Calculated properties

With r²SCAN, we obtain for an In atom (with a share of the trapped electrons; neighbours O at 2.07, 2.21, 2.29 and 2.32 Å; nearest metal Zn at 2.80 Å; 1.55 Å from the defect) at an O vacancy (charge 0; the missing O was bonded to 2 In and 2 Zn; nearest metals In at 1.6 Å, In at 1.9 Å, Zn at 2.4 Å, Zn at 3.1 Å and Ga at 3.6 Å) in a-InGaZnO4 at a low density of 5.53 g/cm³ (remark: a learned potential made the glass) a change in atomic-sphere s occupancy Δns (same atom, with the defect minus without) of 0.13.